in-plane O diffusion in the Σ5 (310)/[001] symmetric tilt GB of BCC Nb by GGA-PBEsol (remark: the same calculation in r2SCAN missed its lab check) => energy of the substitutional O above the most stable state of O there 1.25 eV, energy of the interstitial O above the most stable state of O there 0.00 eV
O diffusion along the Ir(111)/Ti-terminated TiN(111) coincidence interface, matched at 16:13 surface cells, rotated by 13.9°, TiN strained by 0.8% and 0.8% by RPBE (remark: the same calculation in r2SCAN missed its lab check; an idealized interface; metastable, as the host can rebuild around the defect) => energy of the substitutional O above the most stable state of O there 0.37 eV
O diffusion along the Σ3 (112)[1-10] symmetric tilt grain boundary in fcc Ir by GGA-PBEsol (remark: the same calculation in r2SCAN missed its lab check) => energy of the substitutional O above the most stable state of O there 0.21 eV, energy of the interstitial O above the most stable state of O there 0.00 eV
O diffusion along the Σ5 (310)[001] symmetric tilt grain boundary in bcc Ta by r²SCAN (remark: this method missed its lab check) => energy of the substitutional O above the most stable state of O there 0.84 eV, energy of the interstitial O above the most stable state of O there 0.00 eV
O diffusion along the Σ5 (001) twist grain boundary in fcc Cu by r²SCAN (remark: this method missed its lab check) => energy of the substitutional O above the most stable state of O there 0.40 eV, energy of the interstitial O above the most stable state of O there 0.00 eV
O diffusion along the coincidence interface of Ru(0001) with N-terminated WC-type TaN(0001), matched at 16:13 surface cells, rotated by 13.9°, TaN strained by 2.2% and 2.2% by GGA-PBEsol (remark: the same calculation in r2SCAN missed its lab check; an idealized interface) => energy of the substitutional O above the most stable state of O there 0.00 eV, energy of the interstitial O above the most stable state of O there 1.32 eV
O diffusion along the coincidence interface of Ir(111) with two sheets of graphene, matched at 13:16 surface cells, rotated by 13.9°, graphene strained by -0.5% and -0.5% by rev-vdW-DF2 (remark: the same calculation in r2SCAN missed its lab check; an idealized interface) => energy of the substitutional O above the most stable state of O there 1.28 eV, energy of the interstitial O above the most stable state of O there 0.00 eV
O diffusion along the Ir(111)/Si-terminated 3C-SiC(111) coincidence interface, matched at 4:3 surface cells, rotated by 30°, SiC strained by 1.9% and 1.9% by GGA-PBEsol (remark: the same calculation in r2SCAN missed its lab check; an idealized interface) => energy of the substitutional O above the most stable state of O there 0.29 eV, energy of the interstitial O above the most stable state of O there 0.00 eV